{"compound": "Ca4GeN4", "space_group": "P-1", "method": "r2SCAN shifted to the HSE06 gap", "theoretical onset above band gap [eV]": 0.21, "onset of direct absorption at 10 per μm [eV]": 3.32, "direct absorption at 589 nm [per μm]": 0.00, "efficiency of an ideal solar cell 0.5 μm thick by direct absorption [%]": 7.8}
{"compound": "monoclinic LaY2ScP4", "space_group": "P2/m", "method": "HSE", "theoretical band gap [eV]": 0.0}
{"compound": "Cs2VOF4·H2O", "space_group": "C2/c", "method": "r2SCAN+U", "energy above hull [meV/atom]": 1, "density [g/cm³]": 4.08}
{"compound": "Na2BaCuV2O8", "space_group": "C2/c", "method": "r2SCAN shifted to the HSE06 gap", "onset of direct absorption at 1 per μm [eV]": 3.92, "theoretical onset above band gap [eV]": 0.00, "onset of direct absorption at 10 per μm [eV]": 4.69, "direct absorption at 589 nm [per μm]": 0.00, "efficiency of an ideal solar cell 0.5 μm thick by direct absorption [%]": 0.1}
{"compound": "monoclinic Cs3Np2OCl10", "space_group": "C2/m", "system": "237Np Mössbauer spectrum", "method": "r²SCAN", "mean isomer shift against NpAl2 [mm/s]": -18}
{"compound": "tetragonal SrIr4In2Ge4", "space_group": "I-42m", "method": "r²SCAN", "electron density of states mass [m_e]": 3.0, "effective density of conduction states at 300 K [per cm³]": 1.3e+20, "distance to the next conduction band [eV]": 0.00, "hole mass [m_e]": 0.32, "hole density of states mass [m_e]": 0.52, "effective density of valence states at 300 K [per cm³]": 9.4e+18}
{"compound": "orthorhombic La3IrZn", "space_group": "Fmmm", "method": "r²SCAN", "interband ε2 (0.5 eV)": 77, "interband ε2 (0.75 eV)": 64, "interband ε2 (1 eV)": 46, "interband ε2 (1.25 eV)": 35, "interband ε2 (1.5 eV)": 33, "interband ε2 (2 eV)": 21}
{"compound": "ScTiRhIr", "space_group": "F-43m", "method": "r²SCAN", "states at Fermi level with spin-orbit coupling [per eV per atom]": 0.80, "cohesive energy with spin-orbit coupling [eV/atom]": 6.02}
{"compound": "orthorhombic Ca3La3Pt4", "space_group": "Amm2", "method": "r²SCAN", "states at the Fermi level per eV per atom of its element (Ca 3d)": 0.49, "states at the Fermi level per eV per atom of its element (La 5d)": 0.99, "states at the Fermi level per eV per atom of its element (La 4f)": 0.11, "states at the Fermi level per eV per atom of its element (Pt 5d)": 0.13}
{"compound": "YGaO3", "space_group": "C2/c", "method": "r²SCAN", "elastic constant (C44) [GPa]": 57.4, "elastic constant (C55) [GPa]": 56.9, "elastic constant (C66) [GPa]": 59.6, "elastic constant (C15) [GPa]": -0.8, "elastic constant (C25) [GPa]": -8.1, "elastic constant (C35) [GPa]": 1.1}
{"compound": "triclinic ordered MgIn1.75Ga0.25", "space_group": "P-1", "method": "r²SCAN", "states at the Fermi level per eV per atom of its element (In 5s)": 0.13, "states at the Fermi level per eV per atom of its element (In 5p)": 0.33, "states at the Fermi level per eV per atom of its element (Ga 4s)": 0.13, "states at the Fermi level per eV per atom of its element (Ga 4p)": 0.34}
{"compound": "hexagonal La3Al4Sn2", "space_group": "P-62m", "method": "r²SCAN", "elastic constant (C11) [GPa]": 94.6, "elastic constant (C12) [GPa]": 45.7, "elastic constant (C13) [GPa]": 45.2, "elastic constant (C33) [GPa]": 109, "elastic constant (C44) [GPa]": 56.0}
{"compound": "cubic ScZrIrPt", "space_group": "F-43m", "method": "r²SCAN", "colour CIELAB (L*)": 71, "colour CIELAB (a*)": 18, "colour CIELAB (b*)": 20, "colour CIELAB (C*)": 27}
{"compound": "rhombohedral FrPaCl6", "space_group": "R-3m", "method": "r2SCAN+rVV10", "energy above hull [meV/atom]": 0.0, "density [g/cm³]": 3.97, "formation energy with spin-orbit coupling [eV/atom]": -2.274}
{"compound": "monoclinic Sr3In2Sn4", "space_group": "C2/m", "method": "r²SCAN", "permittivity at 633 nm (ε1)": 10, "permittivity at 633 nm (ε2)": 16}
{"compound": "SrNdCuSe2S", "space_group": "Cmcm", "method": "HSE", "remark": "4f levels left out", "theoretical least direct gap [eV]": 2.18}